Simulation summary

Crystal	Symmetry	Theory	Unscreened plasma frequency [eV]	vF,rms [×10⁵ m/s]	Product of resistivity and mean free path [×10⁻¹⁶ Ω m²]	Minimum plasma energy ħω_p [eV]	Maximum plasma frequency [eV]	Product of bulk resistivity and mean free path (ρ0λ) along the optimal axis [×10⁻¹⁶ Ω m²]
Sc₄SiTe	C2/c	DFT (r2SCAN)	1.25	1.60	55.3	1.02	1.45	42.8
Y₆GaAl₂	Immm	DFT (r2SCAN)	1.13	1.69	71.1	1.05	1.22	60.3
Ac₄RhIr₂	C2/m	DFT (r2SCAN)	3.59	5.50	21.7	3.26	3.76	19.8
Sr7YbIr2O12	R32	DFT (r2SCAN)	0.65	0.76	91.3	0.62	0.67	88.6
Sc₅Rh₆In	Immm	DFT (r2SCAN)	3.21	5.28	26.8	3.03	3.44	23.7
(O2)PtF6	R-3	r²SCAN+rVV10	0.43	0.56	173	0.28	0.63	88.6
BaRu2P2	I4/mmm	DFT (r2SCAN)	3.36	5.14	23.5	2.61	3.68	20.3
YCr₂Si₂	I4/mmm	DFT (r2SCAN)	3.10	3.67	20.7	2.64	3.30	18.9